## Ca3LaIr intermetallic (P4/mmm)
DFT-PBEsol results
modulus of rigidity (G): 18 GPa
E: 45 GPa

## Ag2In2Te3Se (C2)
DFT (r2SCAN) results
modulus of rigidity (G): 14 GPa
E: 38 GPa